Computed values

Calculations on a Ga atom (bonded to 4 O; 3.83 Å from the defect) at an O vacancy holding one H (charge +1; as H on metal; the missing O was bonded to 1 In and 2 Ga; nearest metals Ga at 1.9 Å, In at 2.3 Å, Ga at 2.5 Å, Ga at 2.8 Å and Ga at 3.5 Å) in amorphous In-Ga mixed oxide with a molar In-to-Ga ratio of 1:2 with HSE06 on r²SCAN geometries (remark: such values missed their lab check; a learned potential made the glass) yield a ⁷¹Ga QCC (C_Q) of 21.2 MHz.
Calculations on the reaction Si-O + CH3OH → Si-OCH3 + H-O of one molecule with one Si-O bond in amorphous Si2N2O (at one 1.63 Å bond picked for a low transition state and for a low product, with the attacked Si bonded to 3 O and 1 N, and the leaving O to 2 Si at an angle of 120° to the bond) with rev-vdW-DF2 on r²SCAN+rVV10 geometries (remark: barely checked against measurements; a learned potential made the glass; probably about 0.2 eV too low, to judge by coupled cluster on molecules; the attacked bond doesn't fully break) yield a transition-state energy relative to the gas-phase molecule and pristine glass of 0.48 eV and a barrier height from the molecule's lowest-energy configuration adjacent to the bond of 1.00 eV.
With RPBE, we obtain for diffusion of the pair of substitutional O and a vacancy on N sites along the Σ7 (21-30) twin boundary in WC-type TaN (remark: not checked against measurements) an energy of the defect at the boundary minus that of the same defect in bulk TaN of -3.96 eV.
Calculations on the reaction Ge-S + H2 → Ge-H + H-S of one molecule with one Ge-S bond in amorphous GeS2 (at one 2.25 Å bond picked for a low transition state, with the attacked Ge bonded to 4 S, and the leaving S to 2 Ge at an angle of 104° to the bond) with transition-state theory on r²SCAN+rVV10 (remark: not checked against measurements; a learned potential made the glass; other bonds change too; the highest of 2 saddles; the molecule is no longer intact at the start; rough, as the saddle's unstable mode wasn't resolved; a higher saddle may lie on the way; no tunnelling or back reaction) yield a log₁₀ A (pre-exponential factor A in s⁻¹, with zero-point correction, 25 °C) of 8.7, a common logarithm of the rate constant in s⁻¹ at T = 400 °C, given a molecule neighboring the bond of 2.7, a log₁₀ A (pre-exponential factor A in s⁻¹, with zero-point correction, 400 °C) of 8.7, a common logarithm of the rate constant in s⁻¹ at T = 900 °C, given a molecule neighboring the bond of 5.2 and a log₁₀ A (pre-exponential factor A in s⁻¹, with zero-point correction, 900 °C) of 8.6.